Calculated properties

compound & space group & theory & result \\
\hline
BaZnIn2Sn & Imm2 & r2SCAN & ρλ product along the least favorable axis 57.2 ×10⁻¹⁶ Ω m² \\
monoclinic ordered Sr0.5Ca2.5P2 & C2/m & r²SCAN+rVV10 & electron effective mass at 12° from the a axis 0.59 m₀; electron effective mass along b 0.72 m₀; electron effective mass at 12° from the normal to the ab plane 1.1 m₀ \\